## monoclinic zirconia (P21/c), Fe(Zr) defect, charge 0, spin 2, about C1 symmetry, nucleus: Zr with 7 O at 2.04 to 2.27 Å, 3.15 Å from the atom with the most spin
r²SCAN on HSE06 geometries results
remark: the ground state is unsure
net spin on the atom (in its Voronoi cell): 0.002 electrons

## amorphous SiO2 surface bearing 4.1 OH per square nanometre, etch step (*O)SiF3 + H2O(g) → *OH + SiF3(OH)(g) (H2O breaking the last Si-O back bond; once the site has reacted with 2 HF), bonded neighbors of one Si in the initial state: F (1.56 Å), F (1.57 Å), F (1.57 Å), O (1.60 Å), lateral cell area 1.45 nm²
RPBE//r²SCAN+rVV10 results
remark: r2SCAN+rVV10 missed its lab check on barriers; one patch of a glass that a learned potential made; one site of one small amorphous model; the surface is metastable, as it has a lower form
activation barrier (from the adsorbed state): 1.16 eV
transition-state energy (relative to the separated reactants): 1.14 eV
reverse barrier (from the adsorbed products): 1.15 eV

## hydrogen impurity at the CSL Σ3 (111)[1-10] symmetric tilt boundary in face-centred cubic iridium, one impurity atom per 0.77 nm²
DFT (r2SCAN) results
remark: not checked against measurements
free-surface segregation energy from an interstitial site in bulk Ir (negative if bound) (solute at its most stable site on either fracture surface): -1.63 eV

## amorphous In-Ga-Zn-O (In:Ga:Zn = 1:2:1), O vacancy holding one H (charge 0; as H on metal; the missing O was bonded to 1 In and 2 Ga; nearest metals In at 1.7 Å, Ga at 1.8 Å, In at 2.7 Å, Ga at 2.8 Å and Ga at 3.3 Å)
hybrid DFT (HSE06) results
remark: not checked against measurements; a learned potential made the glass; it may ionize in a larger cell
energy relative to the mean of the two neighbouring charge states (positive if this form is never stable): 1.04 eV

## a-InGaZnO4, Zn atom (neighbours O at 1.93, 1.93, 1.96 and 2.12 Å; nearest metal Zn at 2.94 Å; 3.39 Å from the defect) at an O vacancy (charge +2; the missing O was bonded to 2 In and 1 Zn; nearest metals Zn at 2.0 Å, In at 2.1 Å, In at 2.3 Å, Zn at 2.7 Å and Zn at 3.1 Å)
DFT (r2SCAN) results
remark: such values missed their lab check; a learned potential made the glass; the sign means little, as η is near 1
quadrupole coupling C_Q of ⁶⁷Zn: 19.5 MHz
field-gradient asymmetry η: 0.90

## RhCl(CO)2* + SiH3* → Rh(CO)2* + SiH3Cl* on Si-terminated RhSi(011) (MnP-type, b < a < c)
optB88-vdW//rev-vdW-DF2 results
remark: the same calculation in rev-vdW-DF2 missed its lab check; further bonds break past the saddle
activation barrier from the separately adsorbed reactants: 0.92 eV

## free-standing (100) slab of polar orthorhombic (Pca21) Hf0.5Zr0.5O2 with 6 cation layers, polar c axis, layer-by-layer Hf/Zr ordering, 1 adsorbed HF per face per 26 Å² surface unit cell
r²SCAN on r²SCAN+rVV10 geometries results
remark: not checked against measurements; sensitive to the arrangement of H
vacuum level at the polarization's positive face minus that at its negative face: -0.22 eV

## cubic copper (Fm-3m), under uniaxial compression along [100], all other stress components relaxed
DFT-PBEsol results
true compressive stress (at 0.8% compressive strain): 0.68 GPa
true compressive stress (at 2% compressive strain): 1.57 GPa
true compressive stress (at 4% compressive strain): 2.77 GPa
true compressive stress (at 6% compressive strain): 3.57 GPa
true compressive stress (at 8% compressive strain): 3.90 GPa
true compressive stress (at 8.6% compressive strain): 3.93 GPa